- am-InGaZnO4, Ga atom (bonded to 5 O; 3.92 Å from the defect) at an O vacancy with one H 2.1 Å away (charge -1; as H on metal; the missing O was bonded to 1 Ga and 2 Zn; the metals nearest to the vacant site are Zn at 1.4 Å, Ga at 1.6 Å, Zn at 2.8 Å, Zn at 3.4 Å and Zn at 3.6 Å): HSE06 on r²SCAN geometries (remark: such values missed their lab check; a learned potential made the glass; metals trap two of the electrons, and in HSE06 such forms are almost never as stable as charge +1) ⁷¹Ga quadrupole coupling C_Q (eQV_zz/h) 21.5 MHz
- o-HfO2 (space group Pca21, no. 29), substitutional C on the O site, 3-coordinate O site, mean O–Hf bond length 2.10 Å, spin-only moments 0 μB (charge 0) and 1 μB (charge -1), charge -1 in a higher-lying local minimum: HSE06 hybrid DFT (remark: a lower electronic state was found; one vibration describes it poorly; from an extrapolated curve; such values missed their lab check) Huang–Rhys factor in charge state -1, starting from the geometry of charge state 0 96
- the reaction MoOF4* → MoOF3* + F* on Mo(110) precovered with 14.3 Al per nm², 1.12 nm² cell: harmonic transition-state theory on optB88-vdW//rev-vdW-DF2 (remark: the same calculation in rev-vdW-DF2 missed its lab check on clean surfaces' barriers; may be too fast, as any rise to the separated fragments isn't counted) log10 of the reactive sticking probability at 300 °C 0.0
- Ge(111) surface with each topmost Ge atom bonded to one H atom, etch step (*Ge)GeF3 → *GeF + GeF2(g) (GeF2 leaving; once the site has reacted with 2 HF), simulation cell of 1.25 nm²: r²SCAN+rVV10 (remark: may include the relief of strain in an etched pit) product Ge-F bond length (new bond) 1.79 angstrom
- In-Ga-O in the amorphous phase (In:Ga at. ratio 1:2), O atom (bonded to 1 In and 2 Ga; 2.54 Å from the defect) at an O vacancy holding two H (charge 0; as two H on metals; the missing O was bonded to 2 In and 1 Ga; nearest metals Ga at 1.9 Å, Ga at 2.7 Å, In at 2.9 Å, Ga at 3.2 Å and In at 3.3 Å): LAK on r²SCAN geometries (remark: such values missed their lab check; a learned potential made the glass) C_Q(¹⁷O) 5.98 MHz
- amorphous In-Ga-Zn-O (In:Ga:Zn = 1:4:1), O atom (bonded to 1 In and 2 Ga; 2.92 Å from the defect) at an O vacancy holding two H (charge 0; as two H on metals; the missing O was bonded to 1 In, 1 Ga and 1 Zn; nearest metals Ga at 1.7 Å, Zn at 2.1 Å, In at 2.3 Å, Ga at 3.3 Å and Ga at 3.7 Å): r2SCAN meta-GGA (remark: not checked against measurements; a learned potential made the glass; with the core hole its sign may differ) initial-state O 1s binding energy relative to the average for oxygen in the defect-free film 0.54 eV, O 1s binding energy shift without final-state effects, relative to the same atom in the absence of the defect 0.35 eV
- surface reaction HCN_ads → CN_ads + H_ads on single-crystal Rh(100): rev-vdW-DF2 (remark: not checked against measurements) ΔE_rxn (species adsorbed separately) -0.09 eV
- hydroxylated β-Ga2O3(010), with 5.8 terminal OH and 5.8 bridging OH per nm², surface O atom (bonded to H and Ga, and to Ga of the adsorbate; 0.3 Å below the adsorbate-free surface's top heavy atom) beside the adsorbed product of the step O-GaMe2* + H2O → O-GaMe(OH)* + CH4 (earlier: GaMe3 binds at O-H and loses Me as CH4), coverage 0.73 per nm²: r²SCAN ΔSCF on r²SCAN+rVV10 geometries (remark: its lab check passed, but had no case like this; the product may have lower forms) EB(O 1s) (adsorbate-free surface E_vac = 0, calibrated to one experimental line) 537.89 eV, XPS chemical shift of O 1s from the substrate component 2.15 eV, initial-state term of ΔEB(O 1s) relative to the substrate line 1.18 eV, relaxation contribution to the O 1s chemical shift with respect to the substrate peak 0.97 eV
- interstitial H near the Al2SiO5/GaN(0001) interface, 2.8 Å into amorphous Al2SiO5 from interface 2, N face (000-1) of GaN against Al2SiO5, bonded to 1 O at charge +1 and to 1 Al at charge -1: HSE06 hybrid DFT (remark: one site in one model; one charge is only metastable; its depth differs with its charge; this method missed its lab check) trap energy ET − EV for the +1/0 transition, with respect to the GaN valence band 5.62 eV, trap depth below the GaN conduction band edge, +1/0 transition -2.41 eV, +1/0 trap level above the valence band edge of amorphous Al2SiO5 6.53 eV, CTL (+1/0) depth below the a-Al2SiO5 CBM -0.81 eV, trap energy ET − EV for the +1/-1 transition, with respect to the GaN valence band 3.56 eV, trap depth below the GaN conduction band edge, +1/-1 transition -0.35 eV
- In-Ga-O in the amorphous phase (In:Ga at. ratio 2:1), O atom (bonded to 3 In; to 3 In and 1 Ga without the defect; 2.27 Å from the defect) at an O vacancy (charge +2; the missing O was bonded to 4 In; nearest metals In at 2.1 Å, In at 2.2 Å, In at 2.4 Å, In at 2.7 Å and In at 3.2 Å): r2SCAN meta-GGA (remark: not checked against measurements; a learned potential made the glass; without the cell's charged background, about 0.2 eV higher per unit of positive charge; with the core hole its sign may differ) initial-state O 1s binding energy relative to the average for oxygen in the defect-free film -0.56 eV, O 1s binding energy shift without final-state effects, relative to the same atom in the absence of the defect -0.28 eV
- phosphorus-doped 2H-MoTe2 (P63/mmc) at a doping level of 2.6×10²⁰ atoms/cm³ (1% Te-site substitution), bulk layered material, dopants in the neutral charge state, periodically repeated, pristine-host r2SCAN+rVV10 cell parameters, 3m point symmetry at the dopant site: r²SCAN+rVV10 (remark: not checked against measurements) average bond length around P 2.394 angstrom, magnitude of the P off-centring from the lattice site 0.46 angstrom, supercell magnetic moment per dopant atom 0.98 Bohr magnetons, mean radius R1 of the replaced atom's first coordination shell in the dopant-free host 2.722 angstrom
- TiN (space group Fm-3m, no. 225), (100) cleavage with Cl replacing N atoms at the fracture plane, areal density of Cl 2.79 per nm² (1 every 4 planar primitive cells), neutral cell, cut across a 2.12 Å interlayer gap, mixed Ti/N termination on each face: r2SCAN meta-GGA cohesive stress at a rigid separation of 0.25 Å 24.2 GPa, cohesive stress at a rigid separation of 0.37 Å 26.1 GPa, cohesive stress at a rigid separation of 0.45 Å 25.7 GPa, cohesive stress at a rigid separation of 0.65 Å 21.6 GPa, cohesive stress at a rigid separation of 0.9 Å 15.1 GPa, cohesive stress at a rigid separation of 1.4 Å 6.63 GPa
- gaseous Ni(SiCl3)(tmeda)Cl, tmeda: tetramethylethylenediamine: ωB97X-D3(BJ) (remark: a ground state's spin is unsure) electric dipole magnitude 9.16 D
- (Mg, Ta) co-doped monoclinic ZrO2 (P21/c) with 3.12% Mg and 6.25% Ta on the cation sites, σ = 0, single SQS configuration, Zr29Ta2MgO64: HSE06 on r²SCAN+rVV10 geometries (remark: not checked against measurements) shift of the highest occupied level from its position in the polar Pca2_1 phase, using anion alignment -0.02 eV, CBM relative to the polar Pca21 phase's CBM, anion-aligned -0.17 eV
- the reaction SiCl4* → SiCl3* + Cl* on Si-terminated C54-TiSi2(111) precovered with 3.7 CH3CH(CH3)O per nm², 1.36 nm² cell: harmonic transition-state theory on RPBE//rev-vdW-DF2 (remark: the surface itself rearranges; the barrier may be too low, as DFT didn't follow the whole path; may be too fast, as any rise to the separated fragments isn't counted; the reactant is unbound in this method, so this means little) log10 of the forward rate constant in s⁻¹ at 200 °C 2.1, log10 of the forward rate constant in s⁻¹ at 300 °C 4.1, log10 of the forward rate constant in s⁻¹ at 400 °C 5.5
- 4H-SiC, substitutional As on the Si site neighboring substitutional Sc on the Si site, Si_h–Si_k site pair, M(q = +1) = 1 μ_B, M(q = 0) = 0 μ_B: HSE06 hybrid DFT (+1/0) donor level above the valence band 0.21 eV, (+1/0) donor level below the conduction band 2.93 eV
- clean AlN(10-10), Si atom (bonded to H and 3 Cl, and to N of the surface) of intact adsorbed SiHCl3, at a coverage of 1.08/nm²: r²SCAN on r²SCAN+rVV10 geometries (remark: partly dissociated, with a bond stretched by over 18%; at best metastable, as a reacted form is lower) Bader atomic charge q(Si) in the electronic ground state 2.86 e, net Bader charge of the core-ionized silicon atom, core-hole charge included 2.27 e, number of electrons gained by the adsorbate on core-hole formation from Bader analysis, which overestimates the charge transfer 0.45
- Si dangling bond (backed by three C) with added SH near the interface of SiO2 on the polar faces of 4H-SiC (model 3), 0.7 Å inside 4H-SiC from interface 1, SiO2/4H-SiC on the (0001) Si face: r2SCAN meta-GGA (remark: one site in one model; one charge is only metastable; a lower structure may be missing; the carrier is trapped on other atoms nearby; its depth differs with its charge; the same calculation in HSE06 missed its lab check) position of the 0/-1 charge transition level relative to the valence-band maximum of 4H-SiC 2.95 eV
- amorphous In-Zn oxide (In:Zn = 2:1), In atom (bonded to 5 O; to 6 O without the defect; 2.31 Å from the defect) at an O vacancy (charge +2; the missing O was bonded to 3 In and 1 Zn; nearest metals In at 2.3 Å, In at 2.5 Å, In at 2.6 Å, In at 2.8 Å and Zn at 2.9 Å): r2SCAN meta-GGA (remark: such values missed their lab check, which had only other elements; a learned potential made the glass; includes a lasting rearrangement of the glass) ¹¹⁵In C_Q -148 MHz, η (EFG) 0.19
- zinc-blende InP (space group F-43m), Cd on In's site next to Si on In's site, charge 0: r2SCAN meta-GGA (remark: such values missed their lab check, which had only other elements; one k-point can split like atoms by about 0.3 eV) P 2p XPS binding energy shift from the pristine host (initial-state approximation, one atom 1.3 Å away from the defect center) 0.14 eV, P 2p binding-energy shift from the defect-free crystal in the initial-state approximation (average of 2 atoms 3.1 Å from the defect center) 0.43 eV, P 2p binding-energy shift from the defect-free crystal in the initial-state approximation (average of 2 atoms 3.3 Å from the defect center) -0.33 eV, In 3d binding-energy shift from the defect-free crystal in the initial-state approximation (average of 2 atoms 3.5 Å from the defect center) 0.09 eV, In 3d binding-energy shift from the defect-free crystal in the initial-state approximation (average of 2 atoms 3.6 Å from the defect center) 0.06 eV, P 2p XPS binding energy shift from the pristine host (initial-state approximation, one atom 4.2 Å away from the defect center) 0.45 eV
- am-In2O3, O atom (bonded to 4 In; 3.04 Å from the defect) at an O vacancy holding one H (charge +1; as H on metal; the missing O was bonded to 4 In; nearest metals In at 2.3 Å, In at 2.4 Å, In at 2.5 Å, In at 2.5 Å and In at 3.0 Å): LAK on r²SCAN geometries (remark: such values missed their lab check; a learned potential made the glass) C_Q(¹⁷O) 0.58 MHz
- F-adsorbed Si(111) (θ = 19.5 F/nm², clean starting surface: 2×2 with adatoms and rest atoms), reaction F(g) → F(surface), surface area of 1.53 nm² per cell: RPBE//r²SCAN+rVV10 (remark: r2SCAN+rVV10 missed its lab check on metals; a rebuilt layer, which a real surface needn't reach) integral reaction energy at this coverage, averaged from zero coverage -4.88 eV
- O2(ads) → 2 O(ads) on Cp-covered Ir(211) (1.6 Cp nm⁻²), in-plane cell area 1.82 nm²: harmonic transition-state theory on rev-vdW-DF2 (remark: this method missed its lab check on clean surfaces' barriers; any barrier to entering the layer is left out) log10 γ (reaction probability per gas-phase collision with the surface, no blocking by the layer, 300 °C) 0.0
- amorphous In-Ga-Zn oxide (In:Ga:Zn = 2:1:3), O atom (bonded to 1 Ga and 3 Zn at 1.95 to 2.09 Å), defect-free, quenched sample 7: r²SCAN with semicore states (remark: such values missed their lab check; a learned potential made the glass) C_Q(¹⁷O) 3.28 MHz
- theta-Al2O3 (space group C2/m, no. 12), substitutional Hf on the Al site neighboring substitutional N on the O site, global-minimum configuration found for each charge state: r2SCAN meta-GGA (remark: the supercell may bias an open shell's anisotropy; not checked against measurements) formation energy shift per percent of tensile biaxial (001) strain, q = -1, at EF = EV -338 meV/%, dE^f/dε under [100] uniaxial tension, charge state -1, EF = EV -105 meV/%
- the gas-phase protolysis NbH3Cp2 + HI → NbH2Cp2I + H2: ωB97M-V//ωB97X-D3(BJ) (remark: this method missed its lab check on transition metals' reaction enthalpies) ΔrH(298 K) -89.9 kJ/mol, Gibbs free energy of reaction at 100 °C and 1 bar -77.3 kJ/mol, Gibbs free energy of reaction at 200 °C and 1 bar -73.8 kJ/mol, Gibbs free energy of reaction at 300 °C and 1 bar -70.4 kJ/mol, Gibbs free energy of reaction at 400 °C and 1 bar -67.0 kJ/mol
- lone aluminum adatom at an A step on Al(111) whose edge has titanium in every second site: r²SCAN+rVV10 (remark: this method missed its lab check on barriers; the slab's magnetism may be an artefact; the added element's arrangement is assumed) barrier to adatom hopping along the ascending step edge, on the lower terrace side 0.654 eV, Schwoebel barrier for hopping over the step edge (descent saddle less terrace saddle) 0.221 eV
- surface-hydroxylated m-ZrO2(-111) (4.5 OH_br/nm²), surface Zr atom (bonded to 6 O, and to O of the adsorbate; 1.2 Å below the adsorbate-free surface's top heavy atom) beside intact adsorbed Hf(MeCp)2Me(OMe), at a coverage of 0.75/nm²: HSE06 ΔSCF on r²SCAN+rVV10 geometries (remark: its lab check passed, but had no case like this; less sure for a transition metal in a compound) XPS chemical shift of Zr 3d5/2 from the substrate component 0.37 eV
- Al2O3 on GaSb(001) with Ga termination, O atom (bonded to 3 Al at 1.71 to 1.86 Å; 6.0 Å into the amorphous Al2O3 from the interface) in a stack: HSE06 ΔSCF (remark: atoms' shifts narrowly missed their lab check; one small model of the interface) O 1s BE shift (reference: mean peak position inside the amorphous Al2O3 film) -0.29 eV
- the gas-phase dissociative ionization e⁻ + Cu(nacnac)(N2) → Cu(nacnac)⁺ + N2 + 2 e⁻, nacnac: N,N'-dimethyl-2,4-pentanediiminato: PBE0-D3(BJ)//ωB97X-D3(BJ) (remark: not checked against measurements) thermodynamic energy threshold E_thr at 0 K 7.25 eV
- amorphous Zr2Al2O7, one triplet O2 molecule, at one cell's bottleneck, centred 1.18 Å from the nearest atom of the undisturbed glass, closest contact O to Al 1.89 Å: r²SCAN+rVV10 (remark: a learned potential made the glass; bonds of the glass change; the search can miss sites where the gas takes an electron or reacts; for the intact gas, which may also react with the glass; the gas is partly an ion, which semilocal DFT favours; some of the gas's spin passes to the glass; a lower path may be missing) length of the diffusive jump over the energy barrier 0.8 angstrom, Δr_max of the glass atoms (initial to final state of the jump) 2.2 angstrom, migration energy Em for that individual jump from its shallower side, computed with coarser settings 1.07 eV, single-hop migration barrier from the deeper site (coarser settings) 2.13 eV
- transition state for gas-phase ligand exchange between WF6 and Ga(CH3)3 to give W(CH3)F5 and Ga(CH3)2F, singlet PES: ωB97X-V absolute frequency of the imaginary mode 110 cm^-1, sum of Hirshfeld charges on the atoms of the first reactant 0.02 e